DFT results

crystal; symmetry; case; theory; remark; result
H-passivated Si(001)-2×1, except at the reaction site, with a single subsurface Sb atom just below that site; -; reaction Cl* + H* → HCl(g) (recombinative desorption) at the two atoms of one dimer (Si-Cl and Si-H), 2.36 nm² cell; r²SCAN+rVV10; not checked against measurements; "ΔE_rxn (separated products) 2.07 eV; surface reaction energy excluding product desorption 1.93 eV; product desorption energy 0.13 eV"
H2O adsorbed on bare TiN(111), ending in Ti; -; coverage 1.08 per nm², intact; rev-vdW-DF2; at best metastable, as a reacted form is lower in r2SCAN+rVV10; shortest O(adsorbate)-Ti(surface) bond length 2.20 Å
gas-phase dissociative electron attachment e⁻ + Si(nPr)F3 → SiF3 + nPr⁻; -; -; B2GP-PLYP-D3(BJ)//ωB97X-D3(BJ); not checked against measurements; reaction threshold energy from thermochemistry at 0 K 4.26 eV
diamond cubic Si; Fd3̄m, #227; Ge at a substitutional site neighboring Ge at a substitutional site, charge 0, atom: Si with 3 Si at 2.35 Å and 1 Ge at 2.39 Å, 2.4 Å from the defect; HSE06 ΔSCF on r²SCAN geometries; "such values missed their lab check; one k-point can split like atoms by about 0.3 eV; the frozen core may make Si's shifts 10 to 20% too large"; Si 2p BE shift vs. pristine crystal 0.00 eV
B19 IrW; Pmma, #51; r2SCAN structure, axes b < a < c; PBEsol + Boltzmann transport with a constant mean free path; not checked against measurements; "orbital magnetoresistance with the field perpendicular to the current (three-axis average, field × mean free path = 100 T nm) 0.87 %; orbital magnetoresistance with the field perpendicular to the current (three-axis average, field × mean free path = 1000 T nm) 22 %; relative resistivity change from orbital motion in a longitudinal magnetic field, averaged over three axes at Bℓ = 100 T nm 0.27 %; relative resistivity change from orbital motion in a longitudinal magnetic field, averaged over three axes at Bℓ = 1000 T nm 5.5 %"
reaction Ru(C2H5)Cp(CO)2* → Ru(CH3CH)Cp(CO)2* + H* on Ru(0001) precovered with 1.3 (Cp) per nm²; -; 1.59 nm² cell; harmonic transition-state theory on RPBE//rev-vdW-DF2; may be too fast, as any rise to the separated fragments isn't counted; "log10(k1/s⁻¹), forward step, T = 200 °C 8.8; log10(k1/s⁻¹), forward step, T = 300 °C 9.5; log10(k1/s⁻¹), forward step, T = 400 °C 10.0; log10 of the reactive uptake coefficient at 300 °C, excluding site blocking by the layer -7.9"
amorphous indium gallium zinc oxide with an atomic ratio of In:Ga:Zn = 4:1:1; -; "In atom (bonded to 6 O; 3.83 Å from the defect) at an O vacancy (charge 0; the missing O was bonded to 3 In and 1 Zn; nearest metals In at 1.9 Å, In at 2.0 Å, In at 2.4 Å, Zn at 2.7 Å and Ga at 3.6 Å)"; r²SCAN; "not checked against measurements; a learned potential made the glass; it may ionize in a larger cell; with the core hole its sign may differ"; "In 1s binding energy shift in the initial-state approximation, relative to the In mean in the pristine film -0.21 eV; defect-induced initial-state shift in the In 1s binding energy of the same atom -0.01 eV"
In-Zn-O in the amorphous phase (In:Zn at. ratio 1:2); -; O atom (bonded to 2 In and 2 Zn at 1.91 to 2.36 Å), defect-free, quenched sample 1; LAK on r²SCAN geometries; "such values missed their lab check; a learned potential made the glass"; ¹⁷O C_Q 2.15 MHz
amorphous indium gallium zinc oxide with an atomic ratio of In:Ga:Zn = 1:1:2; -; "O atom (bonded to 1 In, 1 Ga and 2 Zn; to 1 Ga and 3 Zn without the defect; 3.07 Å from the defect) at an O vacancy holding two H (charge 0; as two H on metals; the missing O was bonded to 2 In and 2 Zn; nearest metals Zn at 2.1 Å, Zn at 2.2 Å, In at 2.2 Å, In at 2.5 Å and Zn at 3.5 Å)"; HSE06 on r²SCAN geometries; "such values missed their lab check; a learned potential made the glass"; ¹⁷O C_Q -2.63 MHz
β-Si₃N₄(0001) surface with 6.0 NH₂ and 6.0 NH groups per nm²; -; "C atom (in C5H13O2Si; bonded to 3 H and C) of the adsorbed product of the step N-H* + Si(nPr)(OMe)3 → N-Si(nPr)(OMe)2* + MeOH, coverage 0.67 per nm²"; HSE06 ΔSCF on r²SCAN+rVV10 geometries; "not checked against measurements; the product may have lower forms"; core-level C 1s binding-energy shift (relative to C bonded to 3 H and C in gaseous Si(nPr)(OMe)3) -1.02 eV
Pd in place of one Si atom 0.3 Å below the Ni/Si-terminated NiSi(111) surface; -; axes b < a < c, Pd relaxes off the site; BEEF-vdW on rescaled rev-vdW-DF2 geometries; the same calculation in rev-vdW-DF2 missed its lab check on pure metals; "E_sub (Pd replacing Si, solid Pd and Si as references) 0.39 eV; segregation energy relative to the equivalent site 4.9 Å below the surface (negative if this site is favored) -0.80 eV"
titanium on the Ru sublattice at the Σ3 (112)[11̄0] symmetric tilt grain boundary in RuAl with the CsCl structure; -; 1.15 solute atoms per nm²; PBEsol; not checked against measurements; E_seg (best site, relative to the matching site in bulk RuAl, negative if bound) -0.84 eV
α-cristobalite SiO2(101) with 4.9 single silanols per nm²; -; "reaction O-InMe2* + H2O + H2O → O-InMe(OH)* + CH4 + H2O (co-reactant's ligand exchange; following O-H* + InMe3 → O-InMe2* + CH4; the grafted In is bonded to one O and one OH of the surface), 1.63 nm² cell"; r²SCAN+rVV10; -; "net Bader charge of the reacting In atom at the saddle point 1.60 e; net Bader charge of the reacting C atom at the saddle point -0.50 e"
amorphous SiOCN with 11 at.% H (Si₄₀O₄₀N₁₈C₁₀H₁₄ model); -; one HCl molecule, at one cell's bottleneck, in a ring of 10 Si, 3 C, 2 N and 5 O atoms, centred 2.26 Å from the nearest atom of the undisturbed glass, closest contact H to O 1.34 Å; rev-vdW-DF2 on r²SCAN+rVV10 geometries; "not checked against measurements; the glass is a bond-switching model; for the intact gas, which may also react with the glass"; "permeation barrier (highest point on the lowest-barrier path through the glass, relative to the free gas) 1.30 eV; diffusion activation energy ED (maximum along the most favourable pathway through the glass, measured from the most stable site) 1.84 eV"
antiparallel bilayer of GaS on H-MoTe2 in AbA BaaB stacking; -; sites lettered from the bottom, anions in capitals, strained to a common lattice; rev-vdW-DF2; not checked against measurements; "potential step ΔV (upper minus lower vacuum) 1.9 mV; interlayer shear mode of rigid layers 15.6 cm^-1; ω_LBM (rigid layers) 28.3 cm^-1"
polar orthorhombic (Pca21) ZrO2 with Sr on 6.25% of the cation sites and compensating vacancies on 3.12% of the O sites; -; (001) film at -2% biaxial strain, one quasi-random Zr30Sr2O62 cell, single domain, axis 1 the long one and 3 along the polarization as counted from fluorite; r²SCAN; not checked against measurements; "elastic stiffness C44 84 GPa; elastic stiffness C55 79 GPa; elastic stiffness C66 110 GPa"